{"formula": "Ba2PtGaO6", "sg": "#166", "xc": "r2SCAN meta-GGA", "density ρ [g/cm³]": 7.75}
{"formula": "TiPdIn", "sg": "#194", "xc": "r2SCAN meta-GGA", "density ρ [g/cm³]": 8.57}
{"formula": "La2Rh7", "sg": "P63/mmc", "xc": "r2SCAN meta-GGA", "density ρ [g/cm³]": 10.3}
{"formula": "Sc6TaO12", "sg": "R-3", "xc": "r2SCAN meta-GGA", "density ρ [g/cm³]": 4.91}
{"formula": "NpB2C", "sg": "#166", "xc": "r2SCAN meta-GGA", "density ρ [g/cm³]": 9.88}
{"formula": "Au5ZnSn", "sg": "#123", "xc": "r2SCAN meta-GGA", "remark": "elastically unstable", "density ρ [g/cm³]": 14.8}
{"formula": "BaAgAsS3", "sg": "#12", "xc": "r2SCAN+rVV10", "density ρ [g/cm³]": 4.63}
{"formula": "V5S4", "sg": "#87", "xc": "r2SCAN meta-GGA", "density ρ [g/cm³]": 4.77}
{"formula": "Ca3RhZn8", "sg": "#160", "xc": "r2SCAN meta-GGA", "density ρ [g/cm³]": 5.91}
{"formula": "Sr6Bi2NS", "sg": "Fm-3m", "xc": "r2SCAN+rVV10", "density ρ [g/cm³]": 5.18}
{"formula": "Sr2Pd3Ag4", "sg": "#69", "xc": "r2SCAN meta-GGA", "density ρ [g/cm³]": 8.38}
{"formula": "ScIn2F5", "sg": "#15", "xc": "r2SCAN meta-GGA", "density ρ [g/cm³]": 4.21}
{"formula": "Ca2Ni3CuSb4", "sg": "#115", "xc": "r2SCAN meta-GGA", "density ρ [g/cm³]": 6.68}
{"formula": "CrGePO", "sg": "#129", "xc": "r2SCAN meta-GGA", "density ρ [g/cm³]": 4.12}
{"formula": "MgInSnBi", "sg": "#99", "xc": "r2SCAN+rVV10", "density ρ [g/cm³]": 7.33}
{"formula": "CaY12Ni6", "sg": "#204", "xc": "r2SCAN meta-GGA", "density ρ [g/cm³]": 4.93}